DFT results

Q: What does PBE give for the (010) surface of orthorhombic CaMgSi [Pnma, orthorhombic] (d_slab = 6.6 Å) (remark: doubtful: it includes the strain energy of another functional's geometry)?
A: The surface energy is 1.09 J/m².

Task: estimate the PET-OMat-S (machine-learned potential) result for the (100) surface of orthorhombic Si5CGe4 [Imm2, orthorhombic] (d_slab = 3.7 Å).
Answer: surface energy 0.85 J/m²

Task: estimate the PBEsol result for the (100) surface of tetragonal Ni2B [I4/mcm, tetragonal] (d_slab = 5.0 Å) (remark: doubtful: it includes the strain energy of another functional's geometry).
Answer: surface energy 3.04 J/m²

Task: estimate the r2SCAN result for the (11-20) surface of rhombohedral Ti2CoCuSb2 [R3m, rhombohedral] (d_slab = 4.2 Å) (remark: doubtful: it includes the strain energy of another functional's geometry).
Answer: surface energy 1.24 J/m²

Task: estimate the TPSS result for the (100) surface of tetragonal ZrSiS [P4/nmm, tetragonal] (d_slab = 16.0 Å) (remark: doubtful: it includes the strain energy of another functional's geometry).
Answer: surface energy 1.70 J/m²

Task: estimate the LDA (VWN) result for the (110) surface of cubic PbCl2 [Fm-3m, cubic] (d_slab = 9.8 Å) (remark: doubtful: it includes the strain energy of another functional's geometry).
Answer: surface energy 0.25 J/m²

Task: estimate the EAM (force field) result for the (110) surface of L10 NiFe (d_slab = 5.3 Å).
Answer: surface energy 1.90 J/m²

Task: estimate the PBE result for the (010) surface of monoclinic Ga2AlP2As [Cm, monoclinic] (d_slab = 3.9 Å) (remark: doubtful: it includes the strain energy of another functional's geometry).
Answer: surface energy 0.58 J/m²

Q: What does SevenNet-0 (machine-learned potential) give for the (0001) surface of hexagonal Ag3Cd [P6_3/mmc, hexagonal] (d_slab = 9.6 Å)?
A: The surface energy is 0.64 J/m².

Task: estimate the r2SCAN+SOC result for the (010) surface of monoclinic Si6C3SnGe2 [Cm, monoclinic] (d_slab = 5.4 Å) (remark: doubtful: it includes the strain energy of another functional's geometry).
Answer: surface energy 1.49 J/m²

Task: estimate the r2SCAN result for the (001) surface of rock-salt NbC [Fm-3m] (13.4 Å film).
Answer: surface energy 1.47 J/m²
In experiments on NbC (Fm-3m), the mean surface energy is 2.35 J/m².

Q: What does PBE give for the (11-20) surface of rhombohedral In2PSb [R3m, rhombohedral] (d_slab = 8.9 Å)?
A: The surface energy is 0.35 J/m².

Task: estimate the PBE result for the (11-20) surface of trigonal BaCd2CTe [P3m1, trigonal] (d_slab = 8.8 Å).
Answer: surface energy 0.25 J/m²

Task: estimate the PBE result for the (11-20) surface of trigonal InGaP2 [P3m1, trigonal] (d_slab = 6.1 Å).
Answer: surface energy 0.57 J/m²

Task: estimate the RPBE result for the (001) surface of pseudobrookite MgTi2O5 (d_slab = 10.1 Å) (remark: doubtful: it includes the strain energy of another functional's geometry).
Answer: surface energy 0.92 J/m²

Q: What does PBE give for the (010) surface of monoclinic TaVO5 [P2_1/m, monoclinic] (d_slab = 5.6 Å) (remark: doubtful: the cells may differ in a second way, such as a distortion that only some of them made, so their differences needn't come from the stated change)?
A: The surface energy is 0.44 J/m².

Q: What does PET-OMAD-S (machine-learned potential) give for the (001) surface of monoclinic TaNbW2 [C2/c, monoclinic] (d_slab = 9.2 Å)?
A: The surface energy is 2.92 J/m².

Task: estimate the LDA result for the (010) surface of HfZrO4 [Pc] (10.1 Å film) (remark: doubtful: it includes the strain energy of another functional's geometry).
Answer: surface energy 2.19 J/m²

Q: What does LDA give for the (0001) surface of hexagonal VGe2 [P6_222, hexagonal] (d_slab = 4.4 Å) (remark: doubtful: it includes the strain energy of another functional's geometry)?
A: The surface energy is 1.76 J/m².

Q: What does PBE give for the (11-20) surface of rhombohedral PbSnSTe [R3m, rhombohedral] (d_slab = 6.5 Å) (remark: doubtful: it includes the strain energy of another functional's geometry)?
A: The surface energy is 0.35 J/m².

Q: What does PET-OMAD-S (machine-learned potential) give for the (11-20) surface of rhombohedral Hf2Ti2C3N [R-3m, rhombohedral] (d_slab = 4.7 Å)?
A: The surface energy is 3.67 J/m².

Q: What does LDA give for the (100) surface of monoclinic HfTi [C2, monoclinic] (d_slab = 10.5 Å) (remark: doubtful: it includes the strain energy of another functional's geometry)?
A: The surface energy is 2.46 J/m².

Task: estimate the optB86b-vdW result for the (110) surface of chalcopyrite ZnGeAs2 (d_slab = 4.1 Å) (remark: doubtful: it includes the strain energy of another functional's geometry).
Answer: surface energy 0.64 J/m²

Q: What does PET-OMat-S (machine-learned potential) give for the (110) surface of orthorhombic NiCuZn2 [Pmmm, orthorhombic] (d_slab = 4.2 Å)?
A: The surface energy is 1.17 J/m².

Q: What does LDA give for the (100) surface of tetragonal Mn2Sb [P4/nmm, tetragonal] (d_slab = 7.7 Å) (remark: not the ground state; doubtful: it includes the strain energy of another functional's geometry)?
A: The surface energy is 1.68 J/m².

Task: estimate the PBE result for the (11-20) surface of PtSTe [P3m1] (9.6 Å film).
Answer: surface energy 0.76 J/m²

Task: estimate the LDA result for the (101) surface of CuAl2-type Zr2Fe (d_slab = 4.2 Å) (remark: doubtful: it includes the strain energy of another functional's geometry).
Answer: surface energy 1.99 J/m²

Task: estimate the PBE result for the (110) surface of HfTaC2 [P4/mmm] (9.1 Å film).
Answer: surface energy 1.52 J/m²

Task: estimate the LDA result for the (11-20) surface of ZnSiN2 [P3m1] (9.1 Å film).
Answer: surface energy 1.57 J/m²

Q: What does optB88-vdW give for the (001) surface of orthorhombic Li9Bi2Sb [Immm, orthorhombic] (d_slab = 7.0 Å) (remark: doubtful: it includes the strain energy of another functional's geometry)?
A: The surface energy is 0.69 J/m².

Q: What does MACE-MPA-0 (machine-learned potential) give for the (100) surface of Zn2Sn2GeO8 [C2/m] (10.4 Å film)?
A: The surface energy is 0.26 J/m².

Task: estimate the EAM (force field) result for the (11-20) surface of trigonal WMo2 [P-3m1, trigonal] (d_slab = 9.0 Å).
Answer: surface energy 2.31 J/m²